Simulation summary

a-InGaZnO4 obtained at a quenching rate of 270 K ps⁻¹, O atom (of a hydroxyl; neighbours Zn at 2.01 Å (which has 4 O), Zn at 2.06 Å (4 O), In at 2.34 Å (6 O); H at 0.968 Å; 0.97 Å from the defect) at interstitial H (charge -1; as a hydroxyl; nearest metals Zn at 2.6 Å, Zn at 2.7 Å, Zn at 2.8 Å, In at 2.9 Å and In at 3.3 Å); DFT-r2SCAN (remark: such values missed their lab check; a learned potential made the glass; metals trap two of the electrons, and in HSE06 such forms are almost never as stable as charge +1; includes a lasting rearrangement of the glass); quadrupole coupling C_Q of ¹⁷O -6.64 MHz; field-gradient asymmetry η 0.50